Computed values

DFT-r2SCAN predicts that melilite-type ZnSr₂Si₂O₇ (T = 300 K) has a frequency below which heat is carried (50%) of 47 cm-1 and a frequency below which heat is carried (90%) of 160 cm-1.
DFT-r2SCAN predicts that ordered Sc₀.₂₅Al₀.₇₅N (Cm, no. 8) (T = 600 K) has a frequency below which heat is carried (50%) of 152 cm-1 and a frequency below which heat is carried (90%) of 378 cm-1.
r2SCAN+rVV10 predicts that Cs₂SiS₃ (C2/m, no. 12) (T = 300 K) has a frequency below which heat is carried (50%) of 27 cm-1 and a frequency below which heat is carried (90%) of 70 cm-1.
DFT-r2SCAN gives Sr3SiP4 (Pnma) (at 300 K) a frequency below which heat is carried (50%) of 42 cm-1 and a frequency below which heat is carried (90%) of 107 cm-1.